First-principles data

Within r2SCAN+rVV10, Hf3TiS4Se4 in Cm is found to have a volume of 23.2 Å³ per atom.
Within GGA-PBEsol, HfZrTi4N6 in Cm is found to have a volume of 10.2 Å³ per atom.